DFT results

crystal & system & functional & remark & Mo-Cl distance at the transition state (a bond that the reaction breaks) [Å] & lower bound on the transition state's imaginary frequency [cm-1] & zero-point correction to the transition-state energy (relative to the separated reactants) [eV] \\
\hline
clean distorted cubic-phase TaN(100) & reaction MoOCl4 → MoOCl3* + Cl*, slab cell with a surface area of 1.54 nm² & r2SCAN+rVV10 & a structure isn't fully relaxed; other bonds change too; the ideal slab's distortion is peculiar to this cell & 3.25 & 54 & 0.03 \\